Bi2Fe4O9 (Pbam, orthorhombic)
functional: HSE06
calculated band gap: 3.60 eV
lab value: optical gap 2.13 eV (mullite-type, powder, direct transition, calcined above 873 K, diffuse reflectance)